Calculated properties

| Compound | Symmetry | Functional | DOS at E_F [per eV per atom] |
|---|---|---|---|
| Sr₃In₂Sn₂ | Immm | DFT-r2SCAN | 0.27 |
| WAl₄ | Cm | DFT-r2SCAN | 0.33 |
| Mn₄CuGaC₂ | P6̄m2 | DFT-r2SCAN | 0.23 |
| Pb₂OsO₅ | Immm | DFT-r2SCAN | 0.38 |
| Sr₄AgIn | P2₁/m | DFT-r2SCAN | 0.76 |
| NbMnP | Pnma | DFT-r2SCAN | 0.51 |
| Y₂InGe | P2₁/m | DFT-r2SCAN | 0.64 |
| TiFe₂Ni₉ | P4/mmm | DFT-r2SCAN | 0.61 |
| CrB-type LuGa | - | DFT-r2SCAN | 0.54 |
| NiPdPtZn | I4̄m2 | DFT-r2SCAN | 0.74 |
| Ti8V2Co | C2/m | DFT-r2SCAN | 0.79 |
| InGa₄ | Fmmm | DFT-r2SCAN | 0.35 |
| Ni₂CuAl₂ | C2/c | DFT-r2SCAN | 0.35 |
| Ca₃Mg₂In | P4/mmm | DFT-r2SCAN | 0.59 |
| YSc₅Ni₆ | Cmmm | DFT-r2SCAN | 0.65 |
| BiScS₂ | P2/c | r2SCAN+rVV10 | 0.13 |